First-principles data

Within DFT-LDA, Mg4NiB15 [P1] (far pair) (remark: doubtful: it includes the strain energy of another functional's geometry) is found to have an energy of the pair relative to the two isolated defects of -1.084 eV.
The (11-20) face of Hf6SnC [R-3, rhombohedral] (12.7 Å slab) was studied in PET-OMAD-S (machine-learned potential), where its surface energy γ equals 1.78 J m⁻².
A (110) film of Mn2FeGa (about 8 Å thick, with Sn for the outermost Ga) was studied in hybrid DFT (HSE06), where its net magnetization equals 2.49 Bohr magnetons per atom.
The (11-20) face of Ag6Al [R-3, rhombohedral] (3.8 Å slab) was studied in EAM (force field), where its surface energy γ equals 1.18 J m⁻².
Within HISS, Lu2Zr2O7 [C2/m, monoclinic] is found to have a calculated energy band gap of 6.60 eV.
Within hybrid DFT (HSE06), K4ZnCdPbSn [Cm, monoclinic] (remark: doubtful: it includes the strain energy of another functional's geometry) is found to have a K4Zn2PbSn–K4Cd2PbSn mixing energy (Amm2 endmembers as reference) of 0.081 meV atom⁻¹.
Ti3InAl2 [P4/mmm] was studied in PET-OMat-S (machine-learned potential), where its cell volume per atom equals 17.2 Å^3/atom.
Within MACE-MPA-0 (machine-learned potential), the (1 1 0) face of SrMg4 [I4/m, tetragonal] (15.2 Å slab) is found to have a surface energy γ of 0.59 J m⁻².
The (1 0 0) face of BaIr2Sn2 [I4/mmm, tetragonal] (8.9 Å slab) was studied in DFT (r2SCAN) (remark: doubtful: it includes the strain energy of another functional's geometry), where its surface energy γ equals 0.92 J m⁻².
The (0 0 1) face of CdHfF6 [Fm-3m, cubic] (4.2 Å slab) was studied in r2SCAN+D3(BJ)-ATM, where its surface energy γ equals 0.42 J m⁻².
The (010) surface of Ru3Co2Cu [Amm2] (3.9 Å film) was studied in DFT (PBEsol), where its net magnetization equals 0.39 Bohr magnetons per atom.
Within DFT (r2SCAN), the (0 1 0) face of ordered Mg0.5Cd0.5S0.25Te0.75 [Cm, monoclinic] (11.1 Å slab) is found to have a valence band maximum below the vacuum level of 5.86 eV.